Simulation summary

In experiments on undoped GeBi2Te4 (R-3m), the band gap is 0.18 eV. A substitutional K impurity at the Bi site in GeBi2Te4 (#166) (1 in 8) was studied in r2SCAN+rVV10, where its computed widest gap in the density of states around E_F equals 0.877 eV and its computed electronic gap between occupied and empty levels equals 0.000 eV. A neutral Mo-on-Se antisite (site 2 of 4) in tantalum tungsten molybdenum selenide TaW2MoSe8 (#187) (36-atom cell) was studied in r2SCAN+rVV10, where its mean radial displacement of the defect's first coordination shell (positive outward) equals -0.180 angstrom and its largest host-atom relaxation distance equals 0.180 angstrom. In substituting for Sc in Sc2MnS4 (I41/amd) (1 in 8) was studied in r2SCAN-L (remark: not the ground state; doubtful: it includes the strain energy of another functional's geometry), where its ΔE_sub equals 3.64 eV. Within PET-OMat-S (machine-learned potential), InAl4AsSb2P2 (#44) is found to have a bulk modulus B_0 of 59 GPa. A substitutional Hg impurity at the Ga site (next to 3 P and 1 Sb) in Ga2Al2P3Sb (#6) (1 in 8) was studied in r²SCAN, where its a equals 5.713 angstrom, its lattice parameter b equals 3.949 angstrom, its unit-cell parameter c equals 7.984 angstrom, its average distance from the impurity site to the 4 nearest atoms equals 2.578 angstrom and its relative change in volume per atom equals 0.993 %. the tungsten sulfide WS3 (#129) was studied in PET-OMAD-S (machine-learned potential), where its Voigt–Reuss–Hill shear modulus equals 12.16 GPa, its E_VRH equals 31.14 GPa, its single-crystal elastic constant C11 equals 87.16 GPa, its single-crystal elastic constant C12 equals 58.65 GPa, its single-crystal elastic constant C13 equals 8.79 GPa and its single-crystal elastic constant C33 equals 9.98 GPa. The (11-20) facet of chromium titanium molybdenum nitride CrTi2MoN4 (#156) (5.6 Å film) was studied in GGA-PBEsol, where its computed energy band gap equals 0.00 eV. Within GGA-PBEsol, the Ta-Nb compound Ta2Nb9 (#12) is found to have a wavenumber of the lowest-lying optical phonon at the Brillouin zone centre (negative if imaginary) of 86.17 cm-1. The (10-10) facet of magnesium yttrium nickel silicide MgYNi2Si2 (#164) (17.4 Å film) was studied in SCAN+rVV10, where its density of states N(E) averaged over approximately E_F ± 0.2 eV equals 0.526 states/eV per atom. Within r2SCAN+SOC, a substitutional Ta impurity at the Sr site in strontium lanthanum copper arsenide SrLaCu2As2 (#164) (1 in 4) (remark: doubtful: it includes the strain energy of another functional's geometry) is found to have a ΔE_sub of 4.94 eV. Within GGA-PBEsol, the (100) surface of Cs2PtF4Cl2 (I4/mmm) (3.5 Å film) is found to have a surface energy σ of 0.16 J/m2. the magnesium nickel silicide MgNiSi (#129) was studied in PET-OMat-S (machine-learned potential), where its bulk modulus B_0 equals 89 GPa. Y4CuIn (P21/m) was studied in HSEsol, where its density of states N(E) averaged over approximately E_F ± 0.4 eV equals 0.625 states/eV per atom. A neutral Au-on-Pd antisite (site 2 of 3) in Pd-Au-Al compound Pd5AuAl6 (#10) (24-atom cell, from the pure elements) was studied in MACE-MPA-0 (machine-learned potential), where its E_f equals 1.19 eV. Cs2HOCl (#11) was studied in MACE-MPA-0 (machine-learned potential) (remark: without LO-TO splitting), where its highest phonon wavenumber at q = 0 (without LO–TO splitting) equals 3669 cm-1. A substitutional vanadium impurity at the Zr site in Zr-Pd-Ag compound ZrPdAg (#129) (1 in 8) was studied in r²SCAN, where its density of states N(E) averaged over approximately E_F ± 0.4 eV equals 0.537 states/eV per atom.